{"compound": "monoclinic ordered In₀.₅Ga₀.₅Bi(1 1 0) surface", "space_group": "C2/m, #12", "system": "t_film = 4.3 Å", "method": "HSE12s", "remark": "doubtful: it includes the strain energy of another functional's geometry", "surface formation energy [J/m²]": 0.2}
{"compound": "tetragonal Y-In-Sn compound Y₂InSn₂(1 0 0) surface", "space_group": "P4/mbm, #127", "system": "t_film = 11.6 Å", "method": "HISS", "remark": "doubtful: it includes the strain energy of another functional's geometry", "surface formation energy [J/m²]": 0.8}
{"compound": "trigonal Ni-Au-Cu-Sn compound Ni₂AuCuSn₄(101̄0) surface", "space_group": "P3̄m1, #164", "system": "t_film = 10.5 Å", "method": "WC", "remark": "doubtful: it includes the strain energy of another functional's geometry", "surface formation energy [J/m²]": 1.1}
{"compound": "rhombohedral scandium tin oxide (ScSnO₂)", "space_group": "R3̄m, #166", "system": "(112̄0)-oriented surface, t_film = 6.4 Å", "method": "MS1", "remark": "doubtful: it includes the strain energy of another functional's geometry", "surface formation energy [J/m²]": 1.1}
{"compound": "rhombohedral titanium niobium carbide (TiNb₃C₃)", "space_group": "R3m, #160", "system": "(112̄0)-oriented surface, t_film = 4.6 Å", "method": "HSEsol", "remark": "doubtful: it includes the strain energy of another functional's geometry", "surface formation energy [J/m²]": 3.5}
{"compound": "tetragonal VCs₂OF₅(1 0 0) surface", "space_group": "I4mm, #107", "system": "t_film = 9.3 Å", "method": "optPBE-vdW", "remark": "doubtful: it includes the strain energy of another functional's geometry", "surface formation energy [J/m²]": 0.2}
{"compound": "tetragonal ordered ZrIn₀.₅Al₀.₅(1 1 0) surface", "space_group": "P4/mmm, #123", "system": "t_film = 6.5 Å", "method": "PET-OMAD-S (machine-learned potential)", "surface formation energy [J/m²]": 1.5}
{"compound": "tetragonal Al₄GaN₂P₃(1 0 0) surface", "space_group": "I4̄m2, #119", "system": "t_film = 3.6 Å", "method": "HISS", "remark": "doubtful: it includes the strain energy of another functional's geometry", "surface formation energy [J/m²]": 0.8}
{"compound": "HfCoSi3", "space_group": "Cmmm", "system": "(100) surface, 7.6 Å film", "method": "HSE06 hybrid DFT", "remark": "doubtful: it includes the strain energy of another functional's geometry", "surface formation energy [J/m²]": 2.1}
{"compound": "tetragonal Ni-Al compound NiAl₅(1 1 0) surface", "space_group": "P4/mmm, #123", "system": "t_film = 3.9 Å", "method": "DFT-LDA", "remark": "doubtful: it includes the strain energy of another functional's geometry", "surface formation energy [J/m²]": 1.5}
{"compound": "rhombohedral magnesium mercury zinc telluride (MgHg₂ZnTe₄)", "space_group": "R3m, #160", "system": "(112̄0)-oriented surface, t_film = 4.5 Å", "method": "r2SCAN meta-GGA", "surface formation energy [J/m²]": 0.2}
{"compound": "tetragonal Pd-Au-Al compound Pd₂Au₂Al(0 0 1) surface", "space_group": "I4/mmm, #139", "system": "t_film = 9.0 Å", "method": "r2SCAN meta-GGA", "surface formation energy [J/m²]": 1.0}